Calculated properties

| compound | space group | method | result |
|---|---|---|---|
| MnInO3 | P21/m | r²SCAN+U | density-of-states mass of conduction electrons 0.53 m0; N_C (300 K) 9.5e+18 per cm³; separation between the lowest conduction band and the next one of the same spin 0.80 eV; effective mass of holes 2.6 m0; hole DOS mass m_dh 7.9 m0; effective density of states in the valence band at 300 K 5.6e+20 per cm³ |
| Mg(OH)F | P212121 | r2SCAN | density-of-states mass of conduction electrons 0.48 m0; N_C (300 K) 8.2e+18 per cm³; energy separation between the two lowest conduction bands 3.83 eV; effective mass of holes 5.0 m0; hole DOS mass m_dh 8.4 m0; effective density of states in the valence band at 300 K 6.1e+20 per cm³ |
| ThZrN2Te | P21/m | r2SCAN | density-of-states mass of conduction electrons 1.9 m0; N_C (300 K) 6.3e+19 per cm³; energy separation between the two lowest conduction bands 0.00 eV; effective mass of holes 0.55 m0; hole DOS mass m_dh 0.85 m0; effective density of states in the valence band at 300 K 2e+19 per cm³ |
| triclinic Ca₂F₈HgLi | No. 2 | r2SCAN | density-of-states mass of conduction electrons 8.9 m0; N_C (300 K) 6.6e+20 per cm³; separation between the lowest conduction band and the next one of the same spin 4.16 eV; energy separation to the opposite-spin conduction band minimum 3.93 eV; effective mass of holes 7.2 m0; hole DOS mass m_dh 8.8 m0 |
| CaAg2SnBr6 | R-3 | r²SCAN+rVV10 | density-of-states mass of conduction electrons 1.4 m0; N_C (300 K) 4.2e+19 per cm³; energy separation between the two lowest conduction bands 0.25 eV; effective mass of holes 2.6 m0; hole DOS mass m_dh 8.7 m0; effective density of states in the valence band at 300 K 6.4e+20 per cm³ |
| trigonal Br₆Li₂Te | No. 162 | r²SCAN+rVV10 | density-of-states mass of conduction electrons 3.0 m0; N_C (300 K) 1.3e+20 per cm³; energy separation between the two lowest conduction bands 0.00 eV; effective mass of holes 1.6 m0; hole DOS mass m_dh 2.1 m0; effective density of states in the valence band at 300 K 7.8e+19 per cm³ |
| rhombohedral BeCl₆K₂Mn | No. 155 | r²SCAN+U+rVV10 | density-of-states mass of conduction electrons 1.0 m0; N_C (300 K) 2.6e+19 per cm³; separation between the lowest conduction band and the next one of the same spin 0.56 eV; energy separation to the opposite-spin conduction band minimum 0.42 eV; effective mass of holes 3.7 m0; hole DOS mass m_dh 5.1 m0 |
| monoclinic AcCa₂NaS₄ | No. 10 | r²SCAN+rVV10 | density-of-states mass of conduction electrons 0.71 m0; N_C (300 K) 1.5e+19 per cm³; energy separation between the two lowest conduction bands 2.04 eV; effective mass of holes 1.4 m0; hole DOS mass m_dh 1.9 m0; effective density of states in the valence band at 300 K 6.5e+19 per cm³ |
| Li2NbVS4 | P-6m2 | r2SCAN | density-of-states mass of conduction electrons 3.3 m0; N_C (300 K) 1.5e+20 per cm³; separation between the lowest conduction band and the next one of the same spin 0.44 eV; effective mass of holes 1.3 m0; hole DOS mass m_dh 1.2 m0; effective density of states in the valence band at 300 K 3.5e+19 per cm³ |
| rhombohedral Br₆CsHoIn₂ | No. 146 | r²SCAN+rVV10 | density-of-states mass of conduction electrons 3.3 m0; N_C (300 K) 1.5e+20 per cm³; energy separation between the two lowest conduction bands 0.23 eV; effective mass of holes 2.2 m0; hole DOS mass m_dh 2.0 m0; effective density of states in the valence band at 300 K 7.4e+19 per cm³ |
| ZnWO3F2 | Cmcm | r2SCAN | density-of-states mass of conduction electrons 1.8 m0; N_C (300 K) 6e+19 per cm³; energy separation between the two lowest conduction bands 0.03 eV; effective mass of holes 4.5 m0; hole DOS mass m_dh 7.0 m0; effective density of states in the valence band at 300 K 4.6e+20 per cm³ |
| orthorhombic AgGdRaTe₃ | No. 63 | r²SCAN+rVV10 | density-of-states mass of conduction electrons 0.79 m0; N_C (300 K) 1.7e+19 per cm³; separation between the lowest conduction band and the next one of the same spin 0.35 eV; effective mass of holes 0.49 m0; hole DOS mass m_dh 0.54 m0; effective density of states in the valence band at 300 K 1e+19 per cm³ |
| tetragonal Bi₂FeHf₂Pt | No. 122 | r2SCAN | density-of-states mass of conduction electrons 0.12 m0; N_C (300 K) 1e+18 per cm³; energy separation between the two lowest conduction bands 0.74 eV; effective mass of holes 1.8 m0; hole DOS mass m_dh 5.1 m0; effective density of states in the valence band at 300 K 2.9e+20 per cm³ |
| trigonal F₆HgRbSc | No. 149 | r2SCAN | density-of-states mass of conduction electrons 0.97 m0; N_C (300 K) 2.4e+19 per cm³; energy separation between the two lowest conduction bands 2.84 eV; effective mass of holes 15 m0; hole DOS mass m_dh 18 m0; effective density of states in the valence band at 300 K 1.8e+21 per cm³ |
| defect stannite Ga₂Se₄Zn | - | r2SCAN | density-of-states mass of conduction electrons 0.16 m0; N_C (300 K) 1.6e+18 per cm³; energy separation between the two lowest conduction bands 1.25 eV; effective mass of holes 0.61 m0; hole DOS mass m_dh 1.8 m0; effective density of states in the valence band at 300 K 6.3e+19 per cm³ |
| monoclinic EuO₈RbS₂ | No. 15 | r2SCAN | density-of-states mass of conduction electrons 8.5 m0; N_C (300 K) 6.2e+20 per cm³; separation between the lowest conduction band and the next one of the same spin 0.00 eV; energy separation to the opposite-spin conduction band minimum 3.99 eV; effective mass of holes 14 m0; hole DOS mass m_dh 11 m0 |
| Cs3Tm3PuS8 | R-3m | r²SCAN+rVV10 | density-of-states mass of conduction electrons 6.0 m0; N_C (300 K) 3.7e+20 per cm³; separation between the lowest conduction band and the next one of the same spin 0.09 eV; energy separation to the opposite-spin conduction band minimum 1.15 eV; effective mass of holes 1.9 m0; hole DOS mass m_dh 1.9 m0 |
| trigonal Br₉Li₂PuRb₃ | No. 164 | r²SCAN+rVV10 | density-of-states mass of conduction electrons 9.1 m0; N_C (300 K) 6.9e+20 per cm³; separation between the lowest conduction band and the next one of the same spin 0.17 eV; effective mass of holes 2.2 m0; hole DOS mass m_dh 4.7 m0; effective density of states in the valence band at 300 K 2.5e+20 per cm³ |
| monoclinic Ba₂CaPbSe₄ | No. 10 | r²SCAN+rVV10 | density-of-states mass of conduction electrons 0.71 m0; N_C (300 K) 1.5e+19 per cm³; energy separation between the two lowest conduction bands 0.02 eV; effective mass of holes 0.82 m0; hole DOS mass m_dh 1.0 m0; effective density of states in the valence band at 300 K 2.5e+19 per cm³ |
| CsRbCuAs | Ama2 | r²SCAN+rVV10 | density-of-states mass of conduction electrons 0.86 m0; N_C (300 K) 2e+19 per cm³; energy separation between the two lowest conduction bands 0.00 eV; effective mass of holes 2.5 m0; hole DOS mass m_dh 2.4 m0; effective density of states in the valence band at 300 K 9.3e+19 per cm³ |
| triclinic C₆H₉ClCuN₂O₄ | No. 2 | r²SCAN+rVV10 | density-of-states mass of conduction electrons 24 m0; N_C (300 K) 3e+21 per cm³; separation between the lowest conduction band and the next one of the same spin 0.63 eV; effective mass of holes 4.3 m0; hole DOS mass m_dh 6.5 m0; effective density of states in the valence band at 300 K 4.1e+20 per cm³ |
| monoclinic AgH₃NaRb | No. 11 | r2SCAN | density-of-states mass of conduction electrons 2.7 m0; N_C (300 K) 1.1e+20 per cm³; energy separation between the two lowest conduction bands 0.79 eV; effective mass of holes 1.4 m0; hole DOS mass m_dh 3.8 m0; effective density of states in the valence band at 300 K 1.9e+20 per cm³ |
| monoclinic CH₄LaNaO₇P₂ | No. 14 | r²SCAN+rVV10 | density-of-states mass of conduction electrons 16 m0; N_C (300 K) 1.6e+21 per cm³; energy separation between the two lowest conduction bands 0.00 eV; effective mass of holes 12 m0; hole DOS mass m_dh 9.8 m0; effective density of states in the valence band at 300 K 7.7e+20 per cm³ |
| rhombohedral Cs₂F₆NaSb | No. 166 | r2SCAN | density-of-states mass of conduction electrons 6.7 m0; N_C (300 K) 4.4e+20 per cm³; energy separation between the two lowest conduction bands 0.00 eV; effective mass of holes 13 m0; hole DOS mass m_dh 23 m0; effective density of states in the valence band at 300 K 2.8e+21 per cm³ |
| triclinic Am₂CoO₁₄S₂Te₂ | No. 2 | r²SCAN+U | density-of-states mass of conduction electrons 11 m0; N_C (300 K) 8.6e+20 per cm³; separation between the lowest conduction band and the next one of the same spin 0.00 eV; energy separation to the opposite-spin conduction band minimum 2.38 eV; hole DOS mass m_dh 15 m0; effective density of states in the valence band at 300 K 1.5e+21 per cm³ |
| trigonal HfI₆V | No. 162 | r²SCAN+U+rVV10 | density-of-states mass of conduction electrons 4.8 m0; N_C (300 K) 2.6e+20 per cm³; separation between the lowest conduction band and the next one of the same spin 0.22 eV; effective mass of holes 8.6 m0; hole DOS mass m_dh 12 m0; effective density of states in the valence band at 300 K 1e+21 per cm³ |
| monoclinic BaGeS₃ | No. 14 | r²SCAN+rVV10 | density-of-states mass of conduction electrons 0.78 m0; N_C (300 K) 1.7e+19 per cm³; energy separation between the two lowest conduction bands 0.03 eV; effective mass of holes 1.4 m0; hole DOS mass m_dh 1.6 m0; effective density of states in the valence band at 300 K 4.9e+19 per cm³ |
| cubic RbSi | No. 218 | r2SCAN | density-of-states mass of conduction electrons 3.7 m0; N_C (300 K) 1.7e+20 per cm³; energy separation between the two lowest conduction bands 0.00 eV; effective mass of holes 2.0 m0; hole DOS mass m_dh 7.3 m0; effective density of states in the valence band at 300 K 5e+20 per cm³ |
| tetragonal Fe₃Se₄V | No. 81 | r2SCAN | density-of-states mass of conduction electrons 2.2 m0; N_C (300 K) 8.2e+19 per cm³; separation between the lowest conduction band and the next one of the same spin 0.23 eV; effective mass of holes 4.3 m0; hole DOS mass m_dh 7.8 m0; effective density of states in the valence band at 300 K 5.4e+20 per cm³ |
| monoclinic DyH₂O₄Pr | No. 6 | r2SCAN | density-of-states mass of conduction electrons 0.53 m0; N_C (300 K) 9.6e+18 per cm³; energy separation between the two lowest conduction bands 0.70 eV; effective mass of holes 2.1 m0; hole DOS mass m_dh 2.3 m0; effective density of states in the valence band at 300 K 8.7e+19 per cm³ |
| Rb2CdPaSe4 | P2/m | r²SCAN+rVV10 | density-of-states mass of conduction electrons 10 m0; N_C (300 K) 8.4e+20 per cm³; separation between the lowest conduction band and the next one of the same spin 0.05 eV; hole DOS mass m_dh 16 m0; effective density of states in the valence band at 300 K 1.7e+21 per cm³; splitting between the top valence band and the next same-spin band 0.06 eV |
| Na2CeSbTe4 | P2/m | r²SCAN+rVV10 | density-of-states mass of conduction electrons 0.28 m0; N_C (300 K) 3.6e+18 per cm³; separation between the lowest conduction band and the next one of the same spin 0.49 eV; energy separation to the opposite-spin conduction band minimum 0.03 eV; hole DOS mass m_dh 17 m0; effective density of states in the valence band at 300 K 1.7e+21 per cm³ |